First-principles data

Ba2 O4 Ta1 (#139) | PBEsol | volume 15.7 Å³ per atom
La5 Sb6 Y1 (#12) | PET-OMAD-S (machine-learned potential) | volume 33.2 Å³ per atom
Ge3 Pt4 Si1 Ta4 (#6) | HSE06 | volume 15.7 Å³ per atom
Mo3 Ta3 W2 (#71) | r2SCAN | volume 16.4 Å³ per atom
SrAuO2 (R-3m) | HSE06 | volume 20.0 Å³ per atom
Br1 F3 Fr6 H2 (#8) | PET-MAD-S 1.6 (machine-learned potential) | volume 33.3 Å³ per atom
Ca1 Co4 Ga4 Sr1 (#22) | PBEsol | volume 17.2 Å³ per atom
Pb3 S1 Se2 (#12) | MACE-MPA-0 (machine-learned potential) | volume 29.2 Å³ per atom
Au3 Cu2 Sn1 (#1) | LDA (remark: doubtful: the cells may differ in a second way, such as a distortion that only some of them made, so their differences needn't come from the stated change) | volume 15.7 Å³ per atom
Cd1 Hg1 Mg3 Se1 Te4 (#1) | r2SCAN | volume 32.8 Å³ per atom
ordered ZnS0.2Se0.8 (#82) | r2SCAN | volume 21.9 Å³ per atom
Al1 Cu6 Ge1 (#123) | PET-OMAD-S (machine-learned potential) | volume 12.1 Å³ per atom
In2 Mn1 Zr6 (#189) | r²SCAN-L | volume 21.6 Å³ per atom
Al1 B1 N2 (#160) | PBEsol | volume 8.2 Å³ per atom
Ba3 Mg2 Zn1 (#123) | MACE-MPA-0 (machine-learned potential) | volume 38.5 Å³ per atom
S7 Sn2 Te1 W2 (#1) | rVV10 | volume 23.3 Å³ per atom
Nb3 Si2 Ti1 (#42) | mBEEF | volume 15.8 Å³ per atom
Ru1 Zn6 (#225) | PET-OMat-S (machine-learned potential) | volume 15.5 Å³ per atom
ordered IrIn0.5Ga0.5 (#123) | r2SCAN | volume 15.3 Å³ per atom
Al5 Ga1 S6 (#8) | r²SCAN+D3(BJ) | volume 21.9 Å³ per atom
TiMo8 (C2/m) | MACE-MPA-0 (machine-learned potential) | volume 15.7 Å³ per atom
Ir2Rh (P-3m1) | PET-OMAD-S (machine-learned potential) | volume 13.9 Å³ per atom
Mg2Y3Ag (P4/mmm) | PBEsol | volume 25.2 Å³ per atom
MnFe2Ni (P4mm) | PBEsol (remark: doubtful) | volume 10.4 Å³ per atom